An O atom (bonded to 2 In and 1 Ga at 1.91 to 2.10 Å) in amorphous InGaZnO4 (defect-free, quenched sample 1) was studied in r2SCAN (remark: such values missed their lab check; a learned potential made the glass), where its ¹⁷O QCC (C_Q) equals 4.97 MHz and its asymmetry parameter η of the electric field gradient tensor equals 0.35.